Calculated properties

HSE predicts that near-interfacial V_O in an amorphous HfO2/InGaZn4O7 bilayer, both layers amorphous (in the amorphous HfO2, 1.8 Å away from interface 1) (remark: one site in one model; shallow levels aren't counted; the defect moves or rebonds away from this site; a lower structure may be missing) has an equilibrium charge state over the entire bandgap of amorphous InGaZn4O7 of 2 e.